Pb6SiGeO2 in P4/mmm | HISS | softest optical mode frequency at q = 0 (negative if unstable): -96.11 cm^-1
Ir2Co3 in I4/mmm | PET-OMat-S (machine-learned potential) | softest optical mode frequency at q = 0 (negative if unstable): 114.7 cm^-1
Na2GeSSe2 in Cmc2_1 | PET-MAD-S 1.6 (machine-learned potential) | softest optical mode frequency at q = 0 (negative if unstable): 50.59 cm^-1
InGaAl4Sb2As4 in C2/m | PET-OMat-S (machine-learned potential) | softest optical mode frequency at q = 0 (negative if unstable): -50.33 cm^-1